Simulation summary

At the rev-vdW-DF2 level, the band of the antisymmetric Si-O stretch of O bonded to two Si (one mode per cell) at the reacting site before the step O-SiMe3* + SiCl4 → O-SiCl3* + SiMe3Cl (earlier: SiMe3(NMe2) binds at O-H and loses NMe2 as HNMe2) on Q³ α-cristobalite SiO₂(101) surface (4.9 SiOH nm⁻²) (1.6 nm² cell) (remark: not checked against measurements) shows an infrared intensity (per cell, field normal to the surface) of 340 km/mol.